First-principles data

* NbMoSe2Te2 (space group P-6m2): r2SCAN+rVV10 density of states within about 0.2 eV of the Fermi level 0.576 states/eV per atom
* NaPt2 (space group Fd-3m), on the lattice of NaAg2: vdW-DF-cx (remark: doubtful) density of states within about 0.2 eV of the Fermi level 0.494 states/eV per atom
* Au3Ag2In2Bi3 (space group C2/m), sheared by +4.5% between the [100] and [010] axes: DFT-PBEsol (remark: doubtful: the k-mesh, or the interpolation on it, may be too coarse) density of states within about 0.2 eV of the Fermi level 0.417 states/eV per atom
* La2Y2Si3 (space group P-6m2), at 1.5 GPa: rSCAN density of states within about 0.2 eV of the Fermi level 0.920 states/eV per atom